Calculated properties

Within GGA-PBE, ordered In0.75Al0.25P0.75Sb0.25 (Amm2, #38) is found to have an E_f of 0.0 eV per atom.
A two-dimensional structure of Ga2AlSb3Se9 was studied in GGA-PBEsol (remark: doubtful), where its electron affinity χ equals 5.0 eV.